{"compound": "Ca4PS2Cl", "space_group": "I4/mmm", "method": "r2SCAN shifted to the HSE06 gap", "refractive index at 589 nm (across c)": 2.40, "refractive index at 589 nm (along c)": 2.47}
{"compound": "LiBC2O4F2", "space_group": "Cmcm", "method": "r2SCAN shifted to the HSE06 gap", "refractive index at 589 nm (along a)": 1.38, "refractive index at 589 nm (along b)": 1.66, "refractive index at 589 nm (along c)": 1.48}
{"compound": "Ag8SeCl6", "space_group": "No. 148", "method": "r2SCAN shifted to the HSE06 gap", "refractive index at 589 nm (across c)": 2.42, "refractive index at 589 nm (along c)": 2.52}
{"compound": "KSrNbSe4", "space_group": "P21/m", "method": "r2SCAN+rVV10 shifted to the HSE06 gap", "refractive index at 589 nm (perpendicular to the ab plane)": 2.55, "refractive index at 589 nm (along a)": 2.67, "refractive index at 589 nm (along b)": 2.70}
{"compound": "AgPdSn2F11", "space_group": "No. 12", "method": "r2SCAN shifted to the HSE06 gap", "refractive index at 589 nm (at 7° from c)": 1.58, "refractive index at 589 nm (along b)": 1.61, "refractive index at 589 nm (nearly perpendicular to the bc plane)": 1.68}
{"compound": "CaVO2(PO4)", "space_group": "No. 14", "method": "r2SCAN shifted to the HSE06 gap", "refractive index at 589 nm (at 29° from c)": 1.94, "refractive index at 589 nm (at 34° from a)": 2.00, "refractive index at 589 nm (along b)": 2.09}
{"compound": "CuCrTaO6", "space_group": "No. 102", "method": "r2SCAN+U shifted to the HSE06 gap", "refractive index at 589 nm (across c)": 3.24, "refractive index at 589 nm (along c)": 3.15}
{"compound": "CaMgCoF6", "space_group": "P-31c", "method": "r2SCAN+U shifted to the HSE06 gap", "refractive index at 589 nm (across c)": 1.45, "refractive index at 589 nm (along c)": 1.44}
{"compound": "CaWON2", "space_group": "No. 1", "method": "r2SCAN shifted to the HSE06 gap", "refractive index at 589 nm (perpendicular to the ab plane)": 2.31, "refractive index at 589 nm (at 14° from a)": 2.60, "refractive index at 589 nm (at 44° from b)": 2.82}
{"compound": "Sr(HF2)F", "space_group": "No. 14", "method": "r2SCAN shifted to the HSE06 gap", "refractive index at 589 nm (at 7° from a)": 1.39, "refractive index at 589 nm (along b)": 1.41, "refractive index at 589 nm (nearly perpendicular to the ab plane)": 1.45, "lab value": "Sr(HF2)F (phase not stated): refractive index = 1.472 (at 589 nm, greatest principal value)"}
{"compound": "Ag3Mg2SbO6", "space_group": "No. 151", "method": "r2SCAN shifted to the HSE06 gap", "refractive index at 589 nm (across c)": 2.26, "refractive index at 589 nm (along c)": 2.16}
{"compound": "C12H10N2O3", "space_group": "No. 2", "method": "r2SCAN+rVV10 shifted to the HSE06 gap", "refractive index at 589 nm (at 44° from a)": 1.75, "refractive index at 589 nm (at 34° from b)": 1.90, "refractive index at 589 nm (at 54° from a)": 2.11}
{"compound": "Ba3CaTiWO9", "space_group": "No. 186", "method": "r2SCAN shifted to the HSE06 gap", "refractive index at 589 nm (across c)": 2.09, "refractive index at 589 nm (along c)": 2.05}
{"compound": "RbNaNp2Br8", "space_group": "No. 2", "method": "r2SCAN+rVV10 shifted to the HSE06 gap", "refractive index at 589 nm (at 33° from a)": 1.75, "refractive index at 589 nm (at 42° from b)": 1.82, "refractive index at 589 nm (at 24° from c)": 1.88}
{"compound": "In2HfF6", "space_group": "P-3m1", "method": "r2SCAN shifted to the HSE06 gap", "refractive index at 589 nm (across c)": 2.28, "refractive index at 589 nm (along c)": 1.67}
{"compound": "C14H14S2", "space_group": "No. 14", "method": "r2SCAN+rVV10 shifted to the HSE06 gap", "refractive index at 589 nm (along b)": 1.69, "refractive index at 589 nm (perpendicular to the bc plane)": 1.90, "refractive index at 589 nm (along c)": 2.14}